| compound | space group | system | method | remark | result |
|---|---|---|---|---|---|
| SiHCl3(ads) → SiHCl2(ads) + Cl(ads) on Si-terminated Mo3Si(110) | - | - | r²SCAN+rVV10//rev-vdW-DF2 | not checked against measurements | energy change of the surface reaction, each species adsorbed on its own -0.93 eV |
| amorphous SiO2 with a surface OH density of 4.1 nm⁻² | - | band of the antisymmetric Si-O stretch of O bonded to two Si (mixed with the bend of OH bonded to Si; one mode per cell) at the reacting site before the step O-H* + O-SiMe2(NMe2)* → (O)2SiMe2* + HNMe2 (earlier: SiMe2(NMe2)2 binds at O-H and loses NMe2 as HNMe2), in-plane cell area of 1.5 nm² | r²SCAN+rVV10 | one small patch, and a learned potential made the glass | average length of the bonds undergoing the stretching vibration 1.635 Å; bond-parallel Cartesian force constant k_∥ between the two bonded atoms 23.4 eV/Å²; contribution of the assigned motion to the band 56 % |
| Si dangling bond with three Si back-bonds in the near-interface region of Si(001) covered by Al2O3 | - | 0.9 Å into the Si from interface 1, the upper (001) face of Si against Al2O3, total charge 0, reaction: Si• + HF → Si-F + H | LC-ωPBE | one path at one site in one model; the start was held apart, and is no minimum; the released atom ends up bonded, not free; the path dips below its start; not checked against measurements | energy of reaction (final minus initial state) 0.23 eV |
| hydroxylated monoclinic ZrO2(-111), with 4.5 bridging OH per nm² | - | reaction O-[C3H9Si]* + Hf(NMe2)4 → O-Hf(NMe2)3* + [C3H9Si]NMe2 (Hf(NMe2)4 = tetrakis(dimethylamido)hafnium) at a full inhibitor layer of (dimethylamino)trimethylsilane (bound by SiMe3(NMe2) + H* → SiC3H9* + C2H7N; 3.0 per nm²), less one molecule per cell,, 1.33 nm² cell | r²SCAN+rVV10 | not checked against measurements; from a constrained structure, not a true saddle | E_TS − E(separated reactants) 0.92 eV; activation barrier from the adsorbed state 1.79 eV |
| Ir | Fm-3m | freestanding nanowire (growth direction [110], diameter 1.24 nm), 23 atoms per unit cell | r2SCAN | - | broken-bond fraction of the ideal bulk-truncated structure (bulk bonds ≤ 3.27 Å) 20 %; fraction of undercoordinated atoms in the ideal bulk-cut structure 61 % |
| gas-phase reaction SnH2Cl2 → SnH2Cl + Cl | - | - | CCSD(T)//PBE0-D3(BJ) | - | reaction enthalpy for bond cleavage at 298 K 377.0 kJ mol⁻¹ |
| gas-phase dissociative electron attachment e⁻ + HfEtCl3 → HfCl3 + C2H5⁻ | - | - | B2GP-PLYP-D3(BJ)//ωB97X-D3(BJ) | not checked against measurements | reaction threshold energy from thermochemistry at 0 K 3.53 eV |
| adsorbate-free W (110) facet | - | C atom (in C6H17N3Si; bonded to 3 H and N; C-N 1.45 Å) of reacted SiH(NMe2)3 (split into C6H18N3Si (on W) and H (on W)), coverage 0.88 × 10¹⁴ cm⁻² | r²SCAN ΔSCF on r²SCAN+rVV10 geometries | its lab check passed, but had no case like this; other products may be lower; the hole is probably overscreened in this small cell | C 1s binding energy (referenced to the Fermi level, calibrated to one measured line) 285.66 eV |
| gas-phase reaction SnMe3(NEtMe) → SnMe3 + NEtMe | - | - | a collision-limit estimate on r²SCAN-D4//PBE0-D3(BJ) | not checked against measurements | log10 k_∞ (s⁻¹), upper bound, 200 °C -6.2; log10 k_∞ (s⁻¹), upper bound, 300 °C -1.7; log10 k_∞ (s⁻¹), upper bound, 400 °C 1.4 |
| bare Cu(111) | - | ordered monolayer of the thiol C12H26S (R-SH → RS* + ½ H2, R = dodecyl), 4.55 molecules per nm², 1 per cell | r²SCAN+rVV10 on rev-vdW-DF2 geometries | this kind of calculation missed its lab check; without the metal adatoms that real thiolates bind; such changes were mostly too negative | change in work function after coating (Δφ) -1.12 eV |
| gaseous Ge(CF3)Cl3 | - | - | PBE0-D3(BJ) | - | magnitude of the dipole moment 0.28 D; highest occupied molecular orbital eigenvalue, ε_HOMO -9.61 eV; calculated E_gap (HOMO-LUMO) 7.56 eV; zero-point energy (ZPE) 48.5 kJ mol⁻¹; S° at T = 298 K 413 J/(mol K); harmonic wavenumber of the most intense infrared absorption 1182 cm^-1 |
| rock salt AlN with Sc on 50% of the cation sites | - | stress-free, one quasi-random Al24Sc24N48 cell | r2SCAN | the same calculation in r2SCAN+rVV10 missed its lab check | E − E_wz -78.2 meV per formula unit |
| gas-phase reaction Ru(C6H6)(dmbd) → Ru(dmbd) + C6H6 | - | dmbd: 2,3-dimethylbutadiene | PBE0-D3(BJ) | not checked against measurements | reaction enthalpy for bond cleavage at 298 K 295.1 kJ mol⁻¹; reaction entropy at 298 K and 1 bar 181 J/(mol K) |
| gaseous IrCl2(OH) | - | name: dichloro(hydroxo)iridium | B2GP-PLYP-D3(BJ)//ωB97X-D3(BJ) | not checked against measurements; a ground state's spin is unsure; an electronic state is unsure | vertical ionization energy 9.24 eV |
| Cl replacing one Se atom in an isolated Janus WSSe monolayer of 2H type | - | - | dielectric-dependent range-separated hybrid r²SCAN | such values missed their lab check | charge-state transition level (+/0) referenced to the VBM 1.66 eV; charge-state transition level (+/0) under the CBM 1.11 eV; Fermi-level position of the +1/0 charge-state transition, with the vacuum level as zero -4.46 eV; charge-state transition level (0/−) referenced to the VBM 2.48 eV; charge-state transition level (0/−) under the CBM 0.29 eV; Fermi-level position of the 0/-1 charge-state transition, with the vacuum level as zero -3.64 eV |
| slab model of the orthorhombic Pca21 Hf0.5Zr0.5O2 (001) surface (free-standing, 6 cation layers) | - | polar axis c, Hf and Zr in alternate planes, 1×2 cell, with 2 × (OH⁻ added on the positive face and H⁺ added on the negative face), doped with 2 Y for Hf and 1 O vacancy per 53 Å² cell, dopants in the outermost cation layer at the polarization's negative face | r²SCAN on r²SCAN+rVV10 geometries | not checked against measurements | doping reaction energy (reactant: bixbyite Y2O3, by-product: monoclinic HfO2) -0.353 eV per Y |